Calculated properties

With PBEsol, we obtain for HgZnSSe [Cm] a volume of 23.8 Å³/atom.
Calculations on Sb-site Sn (Sn$_\text{Sb}$) (site 1 of 2) in In$_{2}$AsSb [P1] (substitution level 1/8) with r2SCAN yield a lattice parameter along the a axis of 4.450 Å, a b-axis length of 7.758 Å, a cell parameter along the c axis of 7.782 Å, a ⟨d⟩ from the doped site to its 4 NNs of 2.780 Å and a ΔV/V (per-atom volumes) of -0.241 %.
With MS1, we obtain for ZrCu2Zn [Fm-3m] a computed bandgap energy of 0.00 eV.
Calculations on GaAl$_{3}$PSb$_{3}$ [R3m] with PBEsol yield a DOS within ~0.2 eV of E$_{F}$ of 0.042 states/eV per atom, a Hill-averaged shear modulus G$_{H}$ of 29.98 GPa, a VRH-averaged elastic modulus E of 76.56 GPa, a C11 of 98.60 GPa, a C12 of 36.76 GPa and a C13 of 32.06 GPa.
With r2SCAN, we obtain for the (11-20) surface plane of uranium copper phosphide UCu$_{2}$P$_{2}$ [P-3m1] (7.7 Å thick film) a DOS within ~0.2 eV of E$_{F}$ of 0.661 states/eV per atom, a spin polarisation near the Fermi level of 35.02 % and a maximum site-projected spin moment of 2.516 μB.
Calculations on Sc-site Ti (Ti$_\text{Sc}$) in intermetallic Sc$_{4}$MoAl$_{3}$ [I4/mmm] (25% Ti-doped) with revTPSS yield a DOS within ~0.4 eV of E$_{F}$ of 0.492 states/eV per atom.
Calculations on the (100) CdHg$_{4}$S$_{2}$Se$_{3}$ surface [I-4m2] (6.4 Å thick film) with TASK yield a conduction band minimum below the vacuum level of 4.09 eV.
With PBEsol, we obtain for the (100) LaFeCN surface [P4/nmm] (7.2 Å thick film) a γ$_{surf}$ of 1.90 J/m2.
With r²SCAN+rVV10, we obtain for a sheet of SnAt2 [P63mc] (3 layers) a conduction band minimum below the vacuum level of 3.88 eV.
Calculations on a neutral O interstitial (O$_\text{i}$) in intermetallic Ta$_{8}$Nb [I4/mmm] (in the niobium-rich limit, using a cell of 27 atoms) with PBEsol yield a defect formation energy of -3.82 eV.
Calculations on Au substituting for Zn in Zn2Sn2As3Sb [C2] (1 in 8) with PET-OMat-S+D3(BJ) (machine-learned potential) yield a substitution energy E$_{sub}$ of 0.81 eV.
Calculations on the (110) surface plane of scandium copper oxide Sc$_{3}$CuO [Cmcm] (12.5 Å thick film) with r2SCAN yield a DOS within ~0.2 eV of E$_{F}$ of 0.811 states/eV per atom.
Calculations on a neutral Y-site vacancy (V$_\text{Y}$) in potassium yttrium ruthenium hydride KYRuH$_{6}$ [F-43m] (72-atom simulation cell) with vdW-DF2 yield a net spin magnetization integrated over the cell of 3.001 μB and a maximum site-projected spin moment of 0.556 μB.
Calculations on Zn-site Re (Re$_\text{Zn}$) in zincblende zinc sulfide [F-43m] (substitution level 1/16) with r2SCAN yield a substitution energy E$_{sub}$ of 5.06 eV.
Calculations on the (101) surface of BaCaPb [P4/nmm] (13.3 Å film) with TASK yield a conduction band minimum below the vacuum level of 3.21 eV.
Calculations on the (010) surface plane of vanadium germanide V$_{5}$Ge [Cmmm] (18.4 Å thick film) with PBEsol yield a γ$_{surf}$ of 3.26 J/m2.